Computed values

## Ir5Ag3S9 [C2/m]
HSE06 results
atomic volume: 19 Å³ per atom

## Sc3CaGe4Te4 [P4mm]
r2SCAN+rVV10 results
net spin moment: 0.0 μB per atom

## In13Ca2Sb [P4/mmm]
r2SCAN+rVV10 results
formation energy per atom: -0.2 eV atom⁻¹

## hexagonal diyttrium dioxide sulfide, temperature: 300, grain: 20
Boltzmann equation in r2SCAN results
directionally averaged lattice thermal conductivity κL at 300 K from the r2SCAN phonon BTE: 15.85 W/m·K
lattice thermal conductivity along the least conductive direction at 300 K (BTE, r2SCAN): 12.54 W/m·K
max-to-min anisotropy ratio of the phonon thermal conductivity at 300 K from r²SCAN BTE calculations: 1.40
mean phonon Γ/ω at 300 K (r2SCAN BTE): 1.07 %
wave-like tunneling fraction of the lattice thermal conductivity at 300 K from the Boltzmann transport equation with r2SCAN: 0.78 %
r2SCAN orientationally averaged lattice thermal conductivity κ_lat for 20 nm grains at 300 K: 5.3 W/m·K

## CaBe2Sb2 [C2/m]
HSE06 results
theoretical bandgap: 0.7 eV

## CsCl-type WTa
r2SCAN results
formation energy per atom: -0.1 eV atom⁻¹

## BeCdTe2 [P-4m2], carriers: holes
a model fitted to full electron-phonon transport (PBEsol, on bands fitted to HSE06's, with spin-orbit coupling) results
maximum p-type power factor (direction-averaged, from a model fitted to full matrix elements): 6.7 μW/(cm K²)

## Ti3B3N [Cmcm]
r2SCAN results
modulus of rigidity (G): 193 GPa
Young modulus: 461 GPa

## OsSiTe [P21/c]
r2SCAN+rVV10 results
net spin moment: 0.0 μB per atom

## Mn2AgLaSr3O9(01-11) surface [P321]
r2SCAN results
remark: may be polar
surface energy per unit area: 1.2 J m-2

## KAu3SnSi2Te6 [P312], temperature: 300
r2SCAN+rVV10 results
highest principal lattice thermal conductivity (LTC) at 300 K from an r2SCAN phonon BTE calculation: 0.65 W/m·K
κL (avg., isotopically pure, 300 K, r2SCAN-BTE): 0.42 W/m·K
fractional four-phonon contribution to the inverse lifetime of heat-carrying phonons at 300 K from Boltzmann transport theory at the r2SCAN level: 24.1 %
r2SCAN BTE mean free path Λ50 at 50% thermal conductivity accumulation at 300 K: 3.2 nm
κ_lat along the a axis at 300 K from the phonon Boltzmann equation in r2SCAN: 0.29 W/m·K
b-axis lattice thermal conductivity at 300 K from the Boltzmann transport equation with r2SCAN: 0.29 W/m·K

## Cd4Hg2KCsTe7 [Cmm2], temperature: 300
Boltzmann equation in r2SCAN results
mean phonon Γ/ω at 300 K (r2SCAN BTE): 8.62 %

## magnesium selenate [Cmcm]
r2SCAN, without spin-orbit coupling, over all directions results
electron band mass: 0.52 m₀

## CaCs2GeCl6 [Fm-3m]
HSE06 results
theoretical bandgap: 4.7 eV

## Nb3FrO8 [R-3c], temperature: 300
r2SCAN results
highest principal lattice thermal conductivity (LTC) at 300 K from an r2SCAN phonon BTE calculation: 1.96 W/m·K
κL (avg., isotopically pure, 300 K, r2SCAN-BTE): 1.39 W/m·K
fractional four-phonon contribution to the inverse lifetime of heat-carrying phonons at 300 K from Boltzmann transport theory at the r2SCAN level: 6.3 %
r2SCAN BTE mean free path Λ50 at 50% thermal conductivity accumulation at 300 K: 43.2 nm
κ_lat along the a axis at 300 K from the phonon Boltzmann equation in r2SCAN: 1.10 W/m·K
b-axis lattice thermal conductivity at 300 K from the Boltzmann transport equation with r2SCAN: 1.10 W/m·K

## AlAgP2S6 [Pbca]
HSE06+D3 results
atomic volume: 22 Å³ per atom

## ZnAl3GeN5 [P1]
r2SCAN results
ρ: 4.45 g/cm3
formation energy with respect to competing phases: 5 meV/atom
atomisation energy per atom: 5.11 eV atom⁻¹

## OsFePb2O6 [R3]
HSE06 results
atomic volume: 12 Å³ per atom

## WFe2O6 [P4_2/mnm]
r2SCAN+U results
bulk modulus B0: 213 GPa

## BeSiSe3 [Cc]
r2SCAN+rVV10 results
formation energy per atom: -0.6 eV atom⁻¹

## Y8Rh7 [Pm-3m], spin-orbit: if heavy
phonons alone in r2SCAN, at 300 K results
resistivity due to phonon scattering at 300 K, calculated with the r2SCAN functional and any correction for spin-orbit interaction: 18.61 uOhm cm
electron MFP at 300 K (r²SCAN, incl. SOC correction if any): 12.5 nm

## GeSi [P-6m2], carriers: holes
PBEsol, with HSE06's band energies results
hole mobility along the highest-mobility axis (full matrix elements): 5400 cm²/(V s)
μp in the basal plane of a uniaxial (tetragonal, trigonal or hexagonal) crystal: 5400 cm²/(V s)
hole mobility parallel to the c axis of a uniaxial crystal: 1800 cm²/(V s)
weighted hole mobility μ(m*_DOS/me)^(3/2): 620 cm²/(V s)
hole transport relaxation time τh: 800 fs
absolute value of the Seebeck coefficient S at p = 10¹⁸ cm⁻³ (p-type, same model): 250 uV/K

## NiRuB2O6 [R-3], temperature: 300
Boltzmann equation in r2SCAN+U results
mean fractional linewidth ⟨Γ/ω⟩ at T = 300 K from the r2SCAN+U phonon Boltzmann equation: 0.94 %
proportion of κ_lat due to intermode phonon tunnelling at 300 K (Boltzmann transport, r²SCAN+U): 1.55 %

## HfY2O5(11-2) surface [C2/c]
r2SCAN results
valence band maximum below the vacuum level: 6.0 eV

## NbTeS4 [P-1]
vdW-DF3-opt2 results
ρ: 4.16 g/cm3
formation energy with respect to competing phases: 56 meV/atom
density of states at the Fermi level: 0.14 per eV per atom

## Ga2Ni [Fm-3m]
PBEsol results
atomic volume: 15 Å³ per atom

## type-II clathrate elemental silicon [Fd-3m]
r2SCAN results
TD-DFT reflectivity R at λ = 58.4 nm: 3.5 %
TD-DFT reflectivity R at λ = 30.4 nm: 0.13 %
TDDFT absorption depth at 58.4 nm: 68.7 nm
TDDFT absorption depth at 30.4 nm: 381.2 nm

## Al2Ti6O [P-3m1], start: r²SCAN
G₀W₀@r2SCAN results
τe at 2 eV (G₀W₀): 3.8 fs
G0W0 electron inelastic scattering length at 2 eV: 0.6 nm
quasihole lifetime at 2 eV from one-shot GW: 3.1 fs
G0W0 hole inelastic mean free path at 2 eV: 0.6 nm
G0W0 electron inelastic scattering length at 5 eV: 0.3 nm

## Be6GeSi4O12 [I-43m]
r2SCAN results
formation energy per atom: -2.7 eV atom⁻¹

## B4As3P [P-43m]
r2SCAN results
bulk modulus B0: 148 GPa

## Co4Mn4GeSi3 [Pm]
r2SCAN results
formation energy per atom: -0.4 eV atom⁻¹

## TiSiTe [P-3m1]
optB86b-vdW results
formation energy per atom: -0.4 eV atom⁻¹